First-principles data

r²SCAN with semicore states gives a Zn atom (bonded to 4 O at 1.89 to 2.09 Å) in amorphous oxide with a metal composition of In:Ga:Zn = 1:3:6 (pristine structure from quench run 7) (remark: such values missed their lab check; a learned potential made the glass; the sign means little, as η is near 1) a quadrupole coupling C_Q of ⁶⁷Zn of -26.2 MHz.
rev-vdW-DF2 gives Si2H6 adsorbed on Ru/Si-terminated CsCl-type RuSi(110) precovered with 7.2 Cl per nm² (0.97 nm² surface supercell) (remark: the surface itself rearranges; the layer rearranges into a higher form than its reference, and a lower one may exist) a shortest bond from adsorbate Si to surface Si of 2.42 Å, a shortest bond from adsorbate Si to surface Ru of 2.49 Å, a shortest bond from adsorbate H to surface Ru of 1.68 Å, a longest Si-H bond length within the adsorbate of 1.79 Å and a Si-Si bond length within the adsorbate of 2.60 Å.
HSE06 on r²SCAN geometries predicts that an In atom (bonded to 4 O and 1 H; to 6 O without the defect; 1.86 Å from the defect) at interstitial H (charge -1; as H on metal; nearest metals Zn at 1.6 Å, In at 1.9 Å, In at 3.0 Å, In at 3.4 Å and In at 3.5 Å) in amorphous oxide with a metal composition of In:Ga:Zn = 3:1:1 (remark: such values missed their lab check, which had only other elements; a learned potential made the glass; usually not the lowest form at this charge) has a quadrupole coupling C_Q of ¹¹⁵In of 287 MHz.
DD-r²SCAN gives the Mn_Si defect in 3C-silicon carbide (μ_tot(q = +1) = 2 μB, μ_tot(q = 0) = 3 μB) (remark: from an extrapolated curve; such barriers missed their lab check, and real ones can be far lower) a classical capture barrier from the configuration-coordinate curves (electron capture at charge +1) of 0.67 eV.
r²SCAN ΔSCF on r²SCAN+rVV10 geometries gives a Cl atom (bonded to Si) of intact adsorbed SiCl4 on bare cubic TaN(100), distorted (coverage 0.65 per nm²) (remark: not checked against measurements; the thin slab distorts; the surface is metastable, as it has a lower form; partly dissociated, with a bond stretched by over 18%; the slab is probably too thin, so it may be 0.4 eV off; at best metastable, as a reacted form is lower) a core-level Cl 2p3/2 binding-energy shift (relative to Cl bonded to Si in gaseous SiCl4, after adding the adsorbate-free surface's work function) of -3.64 eV, an initial-state part of the Cl 2p3/2 shift (relative to Cl bonded to Si in gaseous SiCl4, after adding the adsorbate-free surface's work function) of -1.47 eV and a final-state (screening) part of the Cl 2p3/2 shift (relative to Cl bonded to Si in gaseous SiCl4, after adding the adsorbate-free surface's work function) of -2.17 eV.
HSE06 on r²SCAN+rVV10 geometries predicts that a freestanding Hf0.5Zr0.5O2 membrane with (100) faces and 6 cation layers, derived from the antipolar orthorhombic Pbca polymorph (indices based on a 10.0 × 5.2 × 5.1 Å unit cell, layered Hf/Zr ordering, 2 adsorbed HCl per face, 27 Å² surface cell) (remark: not checked against measurements; sensitive to the arrangement of H; the k-mesh can miss a band edge) has an electron affinity (from the bulk band edge, mean of both faces) of 4.03 eV.
DFT (PBEsol) predicts that the band of the symmetric N-C stretch of CH3 bonded to N (mixed with the rock of CH3 bonded to N; Si-N stretch of N bonded to two C and Si; one mode per cell) at the reacting site after the step SiMe3(NMe2) → SiMe3* + NMe2* on bare α-quartz SiO2(0001), closed by siloxane bridges (1.4 nm² supercell) (remark: not checked against measurements; the product may have lower forms; rough, from few k-points) has an infrared intensity (per cell, summed over both in-plane directions) of 22 km/mol.
hybrid DFT (HSE06) predicts that Zn on La's site in hexagonal La2O3 (space group P-3m1) (charge +2, spin 3/2, about C3v symmetry, nucleus: O with 5 La at 2.69 to 2.77 Å and 3 O at 2.95 to 3.08 Å, with the most spin, mean of 3 alike) (remark: a lower, rearranged state exists; the ground state is unsure) has an isotropic ¹⁷O hyperfine coupling a of -13.2 MHz, an axial ¹⁷O hyperfine coupling b (A∥ = a + 2b) of -41.8 MHz, a quadrupole coupling eQVzz/h of ¹⁷O of -15.9 MHz, a field-gradient asymmetry η of 0.02, a net spin on the atom (in its Voronoi cell) of 0.887 electrons and a net s spin on the atom (in its PAW sphere) of 0.012 electrons.